| Compound | Space group | Functional | Remark | Volume [Å³/atom] |
|---|---|---|---|---|
| AuSbTe | C2/c | GGA-PBEsol | doubtful: it relaxed to a cell whose proportions differ from the given one's by over 8% | 25.9 |
| Ti8Al | I4/mmm | r2SCAN meta-GGA | - | 17.0 |